Simulation summary

| formula | system | theory | remark | result |
|---|---|---|---|---|
| α-cristobalite SiO2(101) surface with 4.9 NH2 groups per nm² | surface N atom (bonded to 3 H and Si; donating an H bond to Br, donating an H bond to N; 0.1 Å below the adsorbate-free surface's top heavy atom) beside reacted HBr (split into Br (with no bond to the surface) and H (on N)), 0.61 nm⁻² coverage | r2SCAN+rVV10 | one of several forms of this termination; the surface is metastable, as it has a lower form; other products may be lower | shortest N–H bond length 1.02 Å; d_max(N–H) 1.10 Å; r(N-Si) 1.80 Å; H···acceptor distance of the hydrogen bond donated to N 2.17 Å; H···acceptor distance of the hydrogen bond donated to Br 2.01 Å |
| m-hafnium dioxide | vanadium on the Hf site, charge -2, spin 3/2, about C1 symmetry, nucleus: V with 6 O at 2.04 to 2.29 Å, part of the defect and with the most spin | PBEsol on HSE06 geometries | - | Voronoi atomic spin population ρ 2.532 electrons |
| 3C-gallium monophosphide | O on the P site next to H in an interstitial position, charge 0, atom: Ga with 1 O at 1.99 Å and 3 P at 2.34 to 2.40 Å, 2.0 Å from the defect | DFT (r2SCAN) | - | ground-state Bader charge of Ga 1.02 e; Δq_Bader(Ga) relative to the pristine bulk 0.22 e |
| otherwise H-covered Si(001)-2×1, with its top layer of Ge | reaction SnH2* → Sn* + H2(g) (elimination from an adsorbed fragment; the group's H leaves with one of its own H atoms) bridging the two atoms of one dimer (Ge and Ge), A_cell = 2.36 nm² | r2SCAN+rVV10 | - | outward dipole moment change Δμ per cell after the reaction step, relative to the surface before it, excluding any gas-phase product 0.05 e Å |
| w-aluminium nitride | Ti on the Al site next to Zr on the Al site, charge +1, spin 1/2, about Cs symmetry, nucleus: Al with 4 N at 1.88 to 1.93 Å, 3.0 Å from the atom with the most spin | r2SCAN on HSE06 geometries | the isotropic part lacks core polarization | ²⁷Al isotropic hyperfine coupling constant 24.0 MHz; ²⁷Al anisotropic hyperfine constant b (A∥ = a + 2b) 1.08 MHz |
| reaction 3 WO2Cl2(g) + 2 CH3CH2I(g) → W(s) + 2 WOCl3(g) + 4 CO(g) + 4 H2(g) + 2 HI(g) | - | r2SCAN+rVV10//rev-vdW-DF2 | this method missed its lab check, putting depositions too far uphill | reaction energy (electronic) 10.79 eV; Δ_rG at 200 °C, p_i = 1 bar for every gas 4.94 eV; Δ_rG at 300 °C, p_i = 1 bar for every gas 3.97 eV; Δ_rG at 400 °C, p_i = 1 bar for every gas 2.98 eV |
| bilayer of BiTeCl (Te-Bi-Cl from the bottom) sliding from AbC AcB to AbC BaC stacking | atomic planes listed from the bottom, A/B/C for anions and a/b/c for cations | rev-vdW-DF2 | not checked against measurements | in-plane lattice parameter a constrained to the monolayer value 4.250 Å; change in the potential step ΔV = V(vacuum above) − V(vacuum below) 45.2 mV; switchable 2D polarisation (half the magnitude of the change in vertical dipole per unit area) 0.200 pC/m |
| reaction Ru(CH2CHCHCH2)(PhEt)* → Ru(PhEt)* + CH2CHCHCH2* on Ru(0001) precovered with 1.3 PhEt per nm² | 1.59 nm² cell, PhEt: ethylbenzene | r2SCAN+rVV10//rev-vdW-DF2 | the same calculation in rev-vdW-DF2 missed its lab check on clean surfaces' barriers; the barrier may be far too high, as the path may not begin at the reactant's lowest pose; DFT didn't follow the whole path | apparent activation energy relative to the gas-phase reactant -2.57 eV; E_TS(covered) − E_TS(clean), both relative to the gas phase 0.88 eV |
| hydroxylated hexagonal La2O3(0001) with a surface OH concentration of 10.0 × 10¹⁴ cm⁻² | Cl atom (bonded to 2 La of the surface; accepting 3 H bonds from O) of reacted SiMe3Cl (split into C3H9Si (on O) and Cl (on La)), 0.83 nm⁻² coverage | r2SCAN ΔSCF on r2SCAN+rVV10 geometries | its lab check passed, but had no case like this; one of several forms of this termination; the surface is metastable, as it has a lower form; other products may be lower; a little less sure, as it converged slowly | Cl 2p3/2 binding energy (referenced to the vacuum level of the adsorbate-free surface, calibrated to one measured line) 201.43 eV |
| interstitial hydrogen near the interface between amorphous HfO2 and monolayer MoS2 | distance to interface 2 = 0.5 Å, in a-HfO2, CN(O) = 1 at q = +1, CN(Hf) = 1 at q = -1 | TASK | one site in one model; shallow levels aren't counted | stable net charge for a Fermi energy anywhere between the band edges of the MoS2 monolayer 1 e |
| 0°-aligned CdCl2-on-GaSe heterobilayer with AbbA-BcA stacking order | site letters run upward, cations lowercase and anions uppercase, layers constrained to equal in-plane lattice constants | optB86b-vdW | not checked against measurements | potential step ΔV (upper minus lower vacuum) 43.7 mV; interlayer shear mode (SM) frequency for rigid layers 14.2 cm⁻¹; layer-breathing mode (LBM) frequency for rigid layers 28.6 cm⁻¹ |
| Ta-site Ge in amorphous Ta50Si20N30 | average over sites | PBEsol on r2SCAN geometries | not checked against measurements; a learned potential made the glass | energy of substitution with Ge and Ta chemical potentials taken from the bulk elements 2.01 eV |
| rhombohedral (R3m) InGaZnO4 in which 4% of the Ga is replaced by Nb ([Nb] = 4.9×10²⁰ cm⁻³) | gallium and zinc occupying different crystal layers, neutral dopant superlattice, r2SCAN cell parameters of the undoped host, site symmetry m (C_s), SOC excluded | LAK on r2SCAN geometries | not checked against measurements | doping-induced shift of the lowest VBM-derived level -0.433 eV; lowest-sublevel spectral weight of the split valence band edge E_v 7 %; dopant-induced energy shift of the second-lowest-lying state split from the valence-band edge -0.004 eV; spectral weight of the second-lowest VBM-derived level 89 % |
| bare TiN(100) | ordered monolayer of the thiol C11H25NS (R-SH → RS* + ½ H2, R = 11-aminoundecyl), 4.48 molecules per nm², 2 per cell | rev-vdW-DF2 | this kind of calculation missed its lab check | SAM thickness (uncoated surface's top atom to molecules' top atom, H atoms excluded) 14.5 Å |
| the reaction NiCp2(g) + 10 H2O2(g) → Ni(s) + 10 CO2(g) + 15 H2(g) | - | optB88-vdW//rev-vdW-DF2 | this method missed its lab check, putting depositions too far uphill | reaction energy (electronic) -28.10 eV; Δ_rG at 200 °C, p_i = 1 bar for every gas -38.51 eV; Δ_rG at 300 °C, p_i = 1 bar for every gas -40.11 eV; Δ_rG at 400 °C, p_i = 1 bar for every gas -41.72 eV |
| amorphous multicomponent oxide with In, Ga and Zn cations in a mole ratio of 3:2:1 | Ga atom (bonded to 4 O; 3.68 Å from the defect) at an O vacancy holding one H (charge +1; as H on metal; the missing O was bonded to 1 In, 1 Ga and 2 Zn; nearest metals In at 2.0 Å, Zn at 2.1 Å, Zn at 2.3 Å, Ga at 2.5 Å and In at 3.6 Å) | LAK on r2SCAN geometries | such values missed their lab check; a learned potential made the glass; includes a lasting rearrangement of the glass | ⁷¹Ga C_Q 4.3 MHz |